First-principles data

compound	symmetry	case	functional	remark	result
Mg1 S1 Se2 Te3 Zn5	Pm	-	PET-OMat-S (machine-learned potential)	-	average volume per atom 26.5 Å³/atom
O7 Sc2 Ti2	Fd-3m	at 16 GPa	OFR2	-	average volume per atom 9.9 Å³/atom
O6 V1 Y3	R3	-	MS1	doubtful: it includes the strain energy of another functional's geometry	formation energy from the elements -3.37 eV per atom
Co2 Cu2 Ti1	R-3m	-	SevenNet-0 (machine-learned potential)	without LO-TO splitting	highest-frequency Γ mode without LO–TO splitting 233 cm⁻¹
Mo5W4Al	P4/mmm	-	SevenNet-l3i5 (machine-learned potential)	-	minimum optical phonon frequency ω_min at the Γ point (imaginary modes negative) 43.61 cm⁻¹
Ag3 Co2	R-3m	-	SevenNet-l3i5 (machine-learned potential)	-	stiffness matrix element C44 31.10 GPa; isotropic Poisson ratio (VRH) 0.361; longitudinal wave velocity of the polycrystalline aggregate 4.604 km s⁻¹; polycrystalline transverse sound velocity 2.150 km s⁻¹; θD^el 290.9 K
AgCd2GaS4	I-42m	-	PET-MAD-S 1.6+D3(BJ) (machine-learned potential)	-	K0 64 GPa
Al3 Hf2 Os1	P63/mmc	-	r2SCAN+SOC	-	DOS within ~0.4 eV of EF 0.562 states/eV per atom
ScGaO3	C2/c	-	SCAN	-	effective mass of electrons 0.49 m_0
MgHgTe2	Amm2	-	LDA	-	formation energy from the elements -0.47 eV per atom
Cr1 F3 Rb1	C2/m	-	r²SCAN	-	average volume per atom 17.7 Å³/atom
Co2 Fe4 Mn1 Pt1	I4/mmm	-	HSE	doubtful: it includes the strain energy of another functional's geometry	formation energy from the elements -0.22 eV per atom
Ga2B2As3Sb	P3m1	-	MS2	-	DOS within ~0.2 eV of EF 0.154 states/eV per atom
Cu1 F6 Sb1	R-3	-	HSE	-	net magnetization 0.00 Bohr magnetons per atom
Co1 Ni1	Pnma	-	HSE	doubtful: the cell isn't fully relaxed	theoretical energy gap 0.00 eV
Ga1 Mn2 S8 V3	R-3m	-	PBEsol+DMFT	not the ground state	maximum long-time d-shell magnetic moment in the paramagnetic phase 4.259 Bohr magnetons; largest unscreened (instantaneous) d-shell local moment 4.334 Bohr magnetons
Cl1 Nd1 S1	P4/nmm	-	r²SCAN	-	minimum optical phonon frequency ω_min at the Γ point (imaginary modes negative) 68.84 cm⁻¹
V3WSi2C6	P3m1	P3m1 order with 33% unlike pairs	rMS-RPBEl	doubtful: it includes the strain energy of another functional's geometry	total energy with respect to the P3m1 configuration with 0% unlike-atom pairs -14.57 meV per atom
Cu4 Ga1	I4/m	-	N12	doubtful: it includes the strain energy of another functional's geometry	formation energy from the elements -0.13 eV per atom
Ge1 Hf3 Si2 Ta3	P-62m	-	r²SCAN	-	formation energy from the elements -0.57 eV per atom
La1 Na1 O6 Ti2	P4/mmm	-	HSE	-	theoretical energy gap 3.40 eV
As3 In5 P2	I-4m2	-0.8% biaxial strain in the (110) plane	GFN1-xTB (tight binding)	-	E_strained − E_unstrained 0.631 meV per atom; mean in-plane stress σ∥ (positive = tensile) -0.457 GPa
Mo2 S2 Se2 Te2 W1	P3m1	-	r2SCAN+rVV10	-	average volume per atom 21.9 Å³/atom
Mo4CoPt2Ni	Amm2	-	MACE-MPA-0 (machine-learned potential)	without LO-TO splitting	highest-frequency Γ mode without LO–TO splitting 181 cm⁻¹
Cr1 Ga2	P6/mmm	-	r²SCAN	-	stiffness matrix element C33 146.5 GPa; stiffness matrix element C44 27.37 GPa; maximum local spin moment 3.189 Bohr magnetons
dry ice (CO2)	-	at 2 GPa	rVV10	doubtful: two programs disagree under rVV10	hole conductivity effective mass (directional harmonic mean) 3.748 m_0
Ge1 Re1	P213	on the lattice of MnGe	rMS-RPBEl	-	DOS within ~0.2 eV of EF 0.594 states/eV per atom
Ag3 Pt2	I4/mmm	-	LDA	-	DOS within ~0.2 eV of EF 0.492 states/eV per atom
MoW3Te8	Imm2	-2% biaxial strain in the (010) plane	rev-vdW-DF2	doubtful	hole conductivity effective mass (directional harmonic mean) 0.546 m_0
Mg3 N3 P1	P63/mmc	-	GGA-PBEsol	-	theoretical energy gap 0.00 eV
Al2 O5 Ti1	Pnnm	at 20 GPa	MS2	doubtful	hole conductivity effective mass (directional harmonic mean) 2.888 m_0
Ag1 Al5 Cu4	P4/mmm	+2.4% uniaxial strain along [110]	GGA-PBEsol	-	theoretical energy gap 0.00 eV